DFT results

## tetragonal Ag₂AuIn (No. 123)
DFT-PBEsol results
elastic constant C13: 101.2 GPa
elastic constant C33: 137.2 GPa
elastic constant C44: 37.44 GPa
Poisson's ratio (Hill average): 0.395

## Ca2Pd6Ga (C2/m)
HISS results
volume: 18.2 Å³/atom

## hexagonal Zr₃NiLiCuAl₃ (No. 190)
MACE-MPA-0 (machine-learned potential) results
volume: 16.5 Å³/atom

## orthorhombic Ru₂Ir₃Co (No. 38), +2% axial strain in the [100] direction
DFT-PBEsol results
volume: 13.4 Å³/atom

## 4H-zinc sulphide
HLE16 results
computed smallest direct gap: 3.660 eV
measured: band gap = 3.85 eV (4H)

## triclinic C₁₄H₄S₁₂ (No. 2), (001) plane strained biaxially by -1%
HSE06+D3(BJ) results
computed smallest direct gap: 2.040 eV

## tetragonal Ti₄RuCo₄Ni (No. 123), (001) plane strained biaxially by +1.5%
rSCAN results
density of states within about 0.2 eV of the Fermi level: 0.889 states/eV per atom

## Sc4RuCo (I422)
DFT-HSE06 results
volume: 19.2 Å³/atom

## tetragonal Na₂LaYS₄ (No. 119)
DFT-r2SCAN results
computed band gap: 2.69 eV

## cubic NiZnAs (No. 216)
HSE12s results
density of states within about 0.2 eV of the Fermi level: 0.324 states/eV per atom
mean Fermi velocity: 9.210 10⁵ m/s

## rhombohedral GaBP₂ (No. 160)
vdW-DF-C09 results
hole mass (harmonic mean over directions): 0.274 m_e

## tetragonal Li₂MnCl₄ (No. 121)
DFT-HSE06 results
computed band gap: 5.67 eV